| compound | case | method | remark | result |
|---|---|---|---|---|
| substitutional Sb at the Co site 4.3 Å below the Co/Si-terminated CoSi(100) surface | - | RPBE on rescaled rev-vdW-DF2 geometries | the same calculation in rev-vdW-DF2 missed its lab check on pure metals; the clean slab may be magnetic; metastable, as a structure with a displaced host atom lies over 1 eV lower | substitution energy of Sb for Co (Sb referenced to gas-phase SbH$_3$ minus 3/2 H$_2$, Co to ferromagnetic bulk Co) 4.48 eV |
| amorphous In-Ga oxide (In:Ga = 3:1) | O atom (neighbours In at 2.03 Å (which has 6 O), In at 2.06 Å (4 O), In at 2.39 Å (6 O), In at 2.42 Å (6 O); 2.51 Å from the defect) at an O vacancy holding two H (charge 0; as two H on metals; the missing O was bonded to 3 In; nearest metals In at 1.9 Å, In at 2.1 Å, In at 2.1 Å, In at 3.7 Å and In at 3.7 Å) | r²SCAN | not checked against measurements; a learned potential made the glass; with the core hole its sign may differ | initial-state O 1s core-level binding energy shift relative to the O average in the defect-free film -0.17 eV; O 1s binding energy shift in the initial-state approximation, relative to the same atom without the defect 0.36 eV |